Calculated properties

Task: estimate the r2SCAN+rVV10 result for HfZr3C2As2 [P3m1].
Answer: DOS near EF (about ±0.2 eV) 0.467 states/eV per atom

Q: What does DFT-PBEsol give for Al3Ni2 [Immm] (-1% biaxial strain in the (100) plane)?
A: The DOS near EF (about ±0.2 eV) is 0.421 states/eV per atom, the strain energy Es is 1.957 meV/atom and the average in-plane stress (tensile positive) is -2.517 GPa.

Task: estimate the r2SCAN+SOC result for ZnPb2SnTe4 (zinc lead tin telluride) [#10].
Answer: DOS near EF (about ±0.2 eV) 0.139 states/eV per atom

Q: What does HISS give for intermetallic TaIr [#141]?
A: The DOS near EF (about ±0.2 eV) is 0.338 states/eV per atom, the average vF is 6.205 10⁵ m/s, the shear modulus (VRH average) is 110.7 GPa, the E_VRH is 297.8 GPa, the elastic stiffness c11 is 436.3 GPa and the elastic stiffness c12 is 331.8 GPa.